Li2 Ni1 Si1 in No. 216, compare: mixture by RPBE => volume in RPBE 12.00 Å³ per atom, formation energy in RPBE -0.335 eV per atom
K5 Li2 Te2 in No. 129, compare: mixture by RPBE => volume in RPBE 48.06 Å³ per atom, formation energy in RPBE -0.696 eV per atom